First-principles data

ScMnBe$_4$ in F$\bar{4}$3m, no. 216 by r2SCAN => largest atomic moment 2.96 μB, magnetisation 0.36 T, size of the spin polarisation at Fermi level 96 %, lead of parallel spins over the best other order 63 meV per magnetic atom
LiCrHfSe4 in P2/m by r2SCAN => largest atomic moment 2.93 μB, magnetisation 0.00 T, lead of parallel spins over the best other order -8 meV per magnetic atom
MnIrGe in P6$_3$/mmc, no. 194 by r2SCAN => largest atomic moment 3.88 μB, magnetisation 0.00 T, size of the spin polarisation at Fermi level 0.0 %, lead of parallel spins over the best other order -13.6 meV per magnetic atom
GdIr$_6$B$_3$ in Pm, no. 6 by r2SCAN => largest atomic moment 7.04 μB, magnetisation 0.61 T, size of the spin polarisation at Fermi level 4 %, lead of parallel spins over the best other order 0.0 meV per magnetic atom